Calculated properties

Compound  System  Method  Remark  Result
amorphous Al2O3 film on amorphous InGaZn4O7  O atom (bonded to 1 H at 1.00 Å, 1 Al at 1.91 Å and 2 Zn at 2.02 Å; bonded to the added H; 0.5 Å into the amorphous InGaZn4O7 from the interface) at W on Zn's site with added H (charge +5; 1.9 Å into the amorphous InGaZn4O7 from the interface) in a stack  HSE06 ΔSCF  atoms' shifts narrowly missed their lab check; one small model of the interface; includes a wider rearrangement of the stack; an unsure alignment  EB − ⟨EB⟩ for O 1s (average taken inside the amorphous InGaZn4O7 without the defect) 2.23 eV
beta-silicon nitride  Re atom occupying a Si lattice site (Re_Si), charge 0, spin 1/2, about Cs symmetry, nucleus: Si with 4 N at 1.71 to 1.75 Å, 2.98 Å from the atom with the most spin, mean of 2 alike  DD-PBE0 on HSE06 geometries  -  ∫(ρ↑ − ρ↓) dV over the atom's Voronoi cell 0.003 electrons